Simulation summary

clean cobalt (0001) surface, reaction Ru(chd)(CO)3 → C9H7O3Ru* + H* (by C-H scission; Ru(chd)(CO)3 = tricarbonyl(1,3-cyclohexadiene)ruthenium), surface cell area 0.84 nm² | r2SCAN+rVV10 | atoms-in-molecules (AIM) charge of the reacting Co atom at the transition state 0.13 e | atoms-in-molecules (AIM) charge of the reacting C atom at the transition state -0.10 e | atoms-in-molecules (AIM) charge of the reacting H atom at the transition state -0.13 e
pristine TiN(100), reaction [C6H6N]* + SiH3(NSi2H6) → NSi2H6* + [C6H6N]SiH3* at a full inhibitor layer of aniline (bound by aniline → C6H6N* + ½ H2; 4.5 per nm²), less one molecule per cell,, supercell area 1.78 nm², p_gas = 10 Pa | transition-state theory on optB88-vdW//r2SCAN+rVV10 (remark: not checked against measurements; an unconfirmed saddle; with estimated vibrations) | log10 of the rate constant from the adsorbed state in s⁻¹ at 250 °C -4.9
amorphous Al2O3 with 7.2 OH per nm², carrying the product of O-H* + RuCpEt(CO)2 → O-RuEt(CO)2* + CpH, reaction RuEt(CO)2* + H2 → RuH(CO)2* + C2H6, supercell area 1.11 nm², p_gas = 10 Pa | transition-state theory on r2SCAN+rVV10 (remark: not checked against measurements; a higher saddle may lie on the way; one patch of a glass that a learned potential made; the precursor's own reaction is doubtful; the slab has a lower form) | lg(r_net / s⁻¹) per site, competing pathways excluded, T = 150 °C -4.1 | lg(r_net / s⁻¹) per site, competing pathways excluded, T = 250 °C -2.9 | lg(r_net / s⁻¹) per site, competing pathways excluded, T = 350 °C -2.0 | lg(r_net / s⁻¹) per site, competing pathways excluded, T = 450 °C -1.4
Si0.5Ge0.5(100):OH,H with OH on Si and H on Ge in each dimer, alternating sides along the row, MoCl5 adsorbed on a full inhibitor layer of (dimethylamino)trimethylsilane (bound by SiMe3(NMe2) + H* → SiC3H9* + C2H7N; 3.3 per nm²), less one molecule per cell,, surface cell area 1.22 nm² | transition-state theory on rev-vdW-DF2//r2SCAN+rVV10 (remark: not checked against measurements; an electron may have moved between the precursor and the surface; one random arrangement of the alloy; with estimated vibrations) | Arrhenius parameter E_a of molecular desorption at 400 °C 0.86 eV | 250 °C rate constant for desorption as the intact molecule, as log10(k/s⁻¹) 8.1 | 400 °C rate constant for desorption as the intact molecule, as log10(k/s⁻¹) 10.0 | 550 °C rate constant for desorption as the intact molecule, as log10(k/s⁻¹) 11.1
amorphous HfO2 with 6.7 F per nm², reaction MoO2Cl2 → MoO2Cl* + Cl* (with one of the surface's O pulled off it and onto the Mo in the product's settled form), 1.19 nm² cell | r2SCAN+rVV10 (remark: one patch of a glass that a learned potential made; the slab has a lower form) | d_TS(Mo–O) of the bond formed in the reaction 1.86 Å | d_TS(Cl–Hf) of the bond formed in the reaction 2.80 Å | d_TS(Mo–Cl) of the bond cleaved in the reaction 3.07 Å | lower bound for the imaginary normal-mode frequency of the first-order saddle point 58 1/cm | ZPE correction to E_TS (reference: separated reactants) 0.02 eV
wurtzite CoO(0001) with 5.7 bridging OH per nm² (a model of native cobalt oxide), (1,3-cyclohexadiene)(p-cymene)ruthenium adsorbed, supercell area 1.40 nm², p_gas = 10 Pa | transition-state theory on optB88-vdW//r2SCAN+rVV10 (remark: not checked against measurements; this method nearly closes the oxide's gap) | log10(equilibrium coverage) of the molecularly adsorbed species at 250 °C, as a fraction of sites and with reactions neglected -2.9
Mo(110)-(2×1)-O (0.5 ML, threefold hollow sites), MoO2Cl2 adsorbed on a full inhibitor layer of aniline (bound by aniline → C6H6N* + ½ H2; 3.9 per nm²), surface cell area 1.82 nm² | r2SCAN+rVV10 (remark: not checked against measurements) | energy of molecular adsorption, with negative values meaning bound -0.56 eV
amorphous TiO2 with 4.1×10¹⁴ OH/cm², reaction O-H* + Ru(EtCp)(dmpd) → O-Ru(EtCp)* + Hdmpd (Ru(EtCp)(dmpd) = (2,4-dimethylpentadienyl)(ethylcyclopentadienyl)ruthenium), supercell area 1.46 nm², p_gas = 10 Pa | transition-state theory on HSE06-D3(BJ)//r2SCAN+rVV10 (remark: r2SCAN+rVV10 missed its lab check on sticking probabilities; a lower path may exist; an upper limit; one patch of a glass that a learned potential made) | lg(r_net / s⁻¹) per site, competing pathways excluded, T = 150 °C -2.9 | lg(r_net / s⁻¹) per site, competing pathways excluded, T = 250 °C 1.2 | lg(r_net / s⁻¹) per site, competing pathways excluded, T = 350 °C 2.6 | lg(r_net / s⁻¹) per site, competing pathways excluded, T = 450 °C 2.2